Task: estimate the r²SCAN+rVV10 result for a shorted capacitor of polar (Pca21) Hf0.5Zr0.5O2 (001) between Nb-ended NbN(111) electrodes (8 cation planes thick, ordered alloy, rock-salt NbN strained to fit the film, abrupt single-domain model, polarization counted from cubic fluorite, at the interface that the polarization points away from) (remark: not checked against measurements; an electrode reconstructed).
Answer: number of contacts per unit area between film O and electrode Nb atoms 22.7 per nm², shortest distance from a film oxygen atom to an electrode niobium atom 2.14 Å, average O(film)–Nb(electrode) contact distance 2.19 Å, number of contacts per unit area between film Zr and electrode Nb atoms 12.6 per nm², shortest distance from a film zirconium atom to an electrode niobium atom 2.87 Å and average Zr(film)–Nb(electrode) contact distance 3.44 Å